Computed values

Q: What does PBEsol on HSE06 geometries give for B substituting for C paired with vanadium substituting for Si in 4H-SiC [P63mc, hexagonal] (4H polytype, charge -1, spin 1/2, on the quasi-cubic site of C and the quasi-cubic site of Si, about Cs symmetry, nucleus: Si with 4 C at 1.86 to 1.90 Å, 3.0 Å from the atom with the most spin, mean of 2 alike) (remark: a mean over unlike nuclei or directions; sensitive to the k-mesh)?
A: The net spin within the atom's Voronoi cell is 0.010 electrons.

Q: What does HSE06 give for Al substituting for Zr paired with Sc substituting for Hf (Al_Zr–Sc_Hf) in ZrHfO4 [Pc, monoclinic] (polar orthorhombic phase, Hf and Zr in alternate (001) planes, charge -1, spin 1/2, about C1 symmetry, nucleus: Sc with 7 O at 2.04 to 2.41 Å, part of the defect, 2.41 Å from the atom with the most spin) (remark: this charge is never the stable one)?
A: The net spin within the atom's Voronoi cell is -0.005 electrons, the N_s↑ − N_s↓ in the atom's PAW sphere is -0.001 electrons, the atomic p spin population ρ_p (PAW sphere) is -0.001 electrons and the atomic d spin population ρ_d (PAW sphere) is -0.005 electrons.

Q: What does HSE06 give for Ta substituting for Hf paired with Y substituting for Hf (Ta_Hf–Y_Hf) in baddeleyite-type HfO2 (charge -1, spin 1/2, about C1 symmetry, nucleus: Hf with 7 O at 2.04 to 2.24 Å, 3.41 Å from the atom with the most spin)?
A: The net spin within the atom's Voronoi cell is 0.008 electrons, the N_s↑ − N_s↓ in the atom's PAW sphere is 0.001 electrons and the atomic d spin population ρ_d (PAW sphere) is 0.007 electrons.

Task: estimate the r²SCAN on HSE06 geometries result for As on Ga's site in zinc-blende GaP [F-43m] (charge -1, spin 1/2, about C3v symmetry, nucleus: P with 3 Ga at 2.32 Å, 3.17 Å from the atom with the most spin).
Answer: net spin within the atom's Voronoi cell 0.036 electrons

Q: What does r²SCAN on HSE06 geometries give for Au on a lattice site paired with the vanadium interstitial in Si (charge +2, spin 1, about C2v symmetry, nucleus: V with 9 Si at 2.45 to 2.77 Å and 1 Au at 2.75 Å, part of the defect and with the most spin)?
A: The net spin within the atom's Voronoi cell is 1.953 electrons.

Q: What does DD-PBE0 on HSE06 geometries give for N on O's site next to interstitial Cu in α-Al2O3 [R-3c] (charge -1, spin 1/2, about C1 symmetry, nucleus: Cu with 1 N at 1.93 Å, 3 O at 2.01 to 2.29 Å and 2 Al at 2.12 to 2.25 Å, part of the defect, 2.12 Å from the atom with the most spin) (remark: this charge is never the stable one)?
A: The net spin within the atom's Voronoi cell is 0.243 electrons.

Task: estimate the r²SCAN on HSE06 geometries result for C on O's site next to interstitial K in alpha-quartz SiO2 [P3221] (charge 0, spin 1/2, about C1 symmetry, nucleus: Si with 3 O at 1.61 to 1.62 Å and 1 C at 1.82 Å, 1.82 Å from the atom with the most spin).
Answer: net spin within the atom's Voronoi cell 0.009 electrons

Task: estimate the DD-PBE0 on HSE06 geometries result for B on Si's site next to Ti on Hf's site in HfSiO4 [I41/amd] (charge 0, spin 1/2, about Cs symmetry, nucleus: Si with 4 O at 1.61 to 1.63 Å, 3.87 Å from the atom with the most spin) (remark: a lower, rearranged state exists).
Answer: net spin within the atom's Voronoi cell 0.000 electrons

Task: estimate the PBEsol on HSE06 geometries result for Nb substituting for Zr paired with the F interstitial (Nb_Zr–F_i) in monoclinic ZrO2 (charge -2, spin 1, about C1 symmetry, nucleus: Nb with 7 O at 2.07 to 2.35 Å, part of the defect and with the most spin).
Answer: net spin within the atom's Voronoi cell 1.238 electrons

Q: What does PBEsol on HSE06 geometries give for the C–vacancy pair (C_Ge–V_Ge) in Ge (at the measured lattice, charge -1, spin 1/2, about Cs symmetry, nucleus: Ge with 4 Ge at 2.45 Å, 6.42 Å from the atom with the most spin, mean of 2 alike) (remark: sensitive to the k-mesh)?
A: The net spin within the atom's Voronoi cell is 0.010 electrons.

Q: What does DD-PBE0 on HSE06 geometries give for the W interstitial (W_i) in GaAs (charge +1, spin 1/2, about C3v symmetry, nucleus: Ga with 4 As at 2.40 to 2.59 Å and 1 W at 2.58 Å, 2.58 Å from the atom with the most spin, mean of 3 alike)?
A: The net spin within the atom's Voronoi cell is 0.007 electrons.